## In4S3Se3 in Pm
rVV10 results
remark: doubtful
directionally averaged hole effective mass (harmonic mean): 0.739 m0

## Pd5Se in C2/m, (010) surface, 6.5 Å film
DFT (PBEsol) results
surface energy per unit area: 1.24 J/m²

## TiPtNiZn in I-4m2, no. 119, V_Zn[0], 32-atom supercell, elemental reference states
r2SCAN+SOC results
defect formation enthalpy ΔHf: 1.39 eV

## MgYAl4 in Immm, (100) surface, 4.5 Å film
MS-B86bl results
remark: doubtful: it includes the strain energy of another functional's geometry
surface energy per unit area: 1.08 J/m²

## NbPdSi in P-62m, no. 189
PET-OMat-S (machine-learned potential) results
lowest ω_opt(Γ) (< 0 if imaginary): 90.88 1/cm

## Sc2Zr2BiAs in I4mm, no. 107, V_Bi[0], 30-atom supercell, elemental reference states
mBEEF results
remark: doubtful: it includes the strain energy of another functional's geometry
defect formation enthalpy ΔHf: 3.55 eV

## La4BiAs2Se in P2/m, no. 10, W_Bi, site fraction 1/4
DFT (PBEsol) results
electronic density of states near the Fermi level (within about 0.4 eV): 0.341 states/eV per atom

## MgRh2Pt in P4/mmm, Pb substituting for Mg, 1 in 8
DFT (r2SCAN) results
electronic density of states near the Fermi level (within about 0.4 eV): 0.809 states/eV per atom

## Ta3NbSe3S3 in Pm, no. 6
hybrid DFT (HSE06) results
volume: 19.0 Å³/atom

## NaBa2Ni3O6 in Fmmm, no. 69
AM05+U results
maximum atom-resolved spin moment: 0.947 μB

## W4Os8GaSn3 in I4/mmm, no. 139
PET-OMAD-S (machine-learned potential) results
incompressibility: 266 GPa

## CaYPd6 in P4/mmm, no. 123, La_Ca, site fraction 1/4
HSE03 results
electronic density of states near the Fermi level (within about 0.4 eV): 0.370 states/eV per atom

## Y2HfGa2(100) surface in P4/mbm, no. 127, film thickness 10.9 Å
v2-sregTM results
workfunction: 3.22 eV

## AlGeTe3 in Cmc21, no. 36, two-dimensional crystal, 2-layer stack
DFT (LDA) results
electronic density of states near the Fermi level (within about 0.2 eV): 0.445 states/eV per atom

## HfZr5C5 in P-1, no. 2, V_C[0] (site 2 of 3), 33-atom supercell, elemental reference states
DFT (PBEsol) results
defect formation enthalpy ΔHf: 1.27 eV

## ScCuB(100) surface in Cmcm, no. 63, film thickness 6.8 Å
GAM results
electronic density of states near the Fermi level (within about 0.2 eV): 0.675 states/eV per atom

## CsRbNa2S2 in P4mm, no. 99, V_Na[0], 48-atom supercell, elemental reference states
DFT (PBEsol) results
defect formation enthalpy ΔHf: 2.72 eV

## BaInSnH in P3m1
PET-OMAD-S (machine-learned potential) results
volume: 25.6 Å³/atom

## SrZrAs2O8 in C2/m, no. 12, Sb_As, site fraction 1/6
hybrid DFT (HSE06) results
calculated largest energy gap near the Fermi level: 5.290 eV
calculated ε(lowest unoccupied) − ε(highest occupied): 5.290 eV

## TiAl2 in P63/mmc, no. 194, substitutional vanadium on the Ti site, site fraction 1/12
MVS results
electronic density of states near the Fermi level (within about 0.4 eV): 0.431 states/eV per atom

## MgScRhPd, (110)-oriented slab, ~11 Å thick
DFT (PBEsol) results
cell parameter a: 4.474 Å
cell length b: 6.327 Å
average nearest-neighbour interatomic distance: 2.671 Å
separation of the outermost nuclei along the surface normal: 9.373 Å

## Al3PAs2 in I-4m2, neutral Al vacancy (next to 4 As), 30-atom cell
DFT (r2SCAN) results
mean outward relaxation of the nearest neighbours around the defect: -0.068 Å
maximum host-atom displacement Δr_max: 0.070 Å

## Cu2I3 in Cc, (010) surface, 6.1 Å film
r2SCAN+SOC results
remark: doubtful: it includes the strain energy of another functional's geometry
surface energy per unit area: 0.15 J/m²

## Fe3Pt2Ni(100) surface in C2/m, no. 12, film thickness 19.2 Å
hybrid DFT (HSE06) results
magnetization M: 1.85 μB/atom